Simulation summary

With SevenNet-l3i5 (machine-learned potential), we obtain for a neutral vacancy on the Sb sublattice (5-fold site) in CuZr2Sb3 (space group P-4m2) (24-site supercell, all Δμ = 0 relative to the elemental phases) a formation enthalpy of 2.02 eV.

With MACE-MPA-0 (machine-learned potential), we obtain for neutral O in an interstitial position in ordered Ga0.6Al0.4P0.2As0.8 (space group Cm) (30-site supercell, all Δμ = 0 relative to the elemental phases) a formation enthalpy of -2.35 eV.

With SevenNet-0 (machine-learned potential), we obtain for neutral O in an interstitial position in tetragonal CsAuCl3 perovskite (30-site supercell, all Δμ = 0 relative to the elemental phases) a formation enthalpy of 1.08 eV.

With PBEsol+D3(BJ), we obtain for a neutral vacancy on the Sn sublattice (next to 1 Ge and 3 Sn) in ordered Sn0.5Ge0.25Si0.25 (space group P3m1) (32-site supercell, all Δμ = 0 relative to the elemental phases) (remark: doubtful: it includes the strain energy of another functional's geometry) a formation enthalpy of 1.10 eV.

With DFT-PBEsol, we obtain for a neutral Ti vacancy in HfTiO4 (space group Pc) (24-atom cell, from the pure elements) a formation enthalpy of 15.44 eV.

With SevenNet-l3i5 (machine-learned potential), we obtain for neutral interstitial Zr in ordered Hf0.5Zr0.5O2 (space group Pc) (24-site supercell, all Δμ = 0 relative to the elemental phases) a formation enthalpy of 4.74 eV.

With SevenNet-0 (machine-learned potential), we obtain for a neutral vacancy on the Li sublattice (next to 4 Li, 3 Mg and 3 Si) in Li4CaMgSi2 (space group R3m) (32-site supercell, all Δμ = 0 relative to the elemental phases) a formation enthalpy of 0.64 eV.

Calculations on neutral interstitial S in tungstenite (tungsten disulphide) (space group P63/mmc) (supercell of 24 atoms, under sulfur-rich conditions) with DFT-PBE (remark: doubtful: it includes the strain energy of another functional's geometry) yield a formation enthalpy of 3.28 eV.

Calculations on a neutral vacancy on the Bi sublattice in Bi2O2Se (bismuth oxyselenide) (space group I4/mmm) (25-site supercell, all Δμ = 0 relative to the elemental phases) with DFT (LDA) (remark: doubtful: it includes the strain energy of another functional's geometry) yield a formation enthalpy of 5.25 eV.

With DFT (LDA), we obtain for a neutral vacancy on the N sublattice (next to 3 Al and 1 Sc) in ordered Sc0.5Al0.5N (space group P3m1) (36-site supercell, all Δμ = 0 relative to the elemental phases) (remark: doubtful: it includes the strain energy of another functional's geometry) a formation enthalpy of 5.71 eV.

With MACE-MPA-0 (machine-learned potential), we obtain for neutral N in an interstitial position in TiTaAl6 (space group P4/mmm) (32-site supercell, all Δμ = 0 relative to the elemental phases) a formation enthalpy of -1.22 eV.

With DFT-PBE, we obtain for a neutral Ge vacancy (3-fold site) in SnSi3C2Ge2 (space group P3m1) (32-atom cell, from the pure elements) (remark: doubtful) a formation enthalpy of 0.88 eV.

Calculations on a neutral Pb-on-Se antisite defect in ordered PbS0.5Se0.5 (space group P4/nmm) (32-site supercell, all Δμ = 0 relative to the elemental phases) with DFT-PBEsol yield a formation enthalpy of 2.80 eV.

With MACE-MPA-0 (machine-learned potential), we obtain for a neutral vacancy on the Ga sublattice in LaPd2Ga3 (space group P6/mmm) (36-site supercell, all Δμ = 0 relative to the elemental phases) a formation enthalpy of 1.15 eV.

With PET-MAD-S 1.6 (machine-learned potential), we obtain for a neutral vacancy on the C sublattice in TiNb3C2N2 (space group P-6m2) (32-site supercell, all Δμ = 0 relative to the elemental phases) a formation enthalpy of 0.95 eV.

Calculations on neutral Cu in an interstitial position in In6PAs3Sb2 (space group Pmm2) (24-site supercell, all Δμ = 0 relative to the elemental phases) with DFT (LDA) yield a formation enthalpy of 1.48 eV.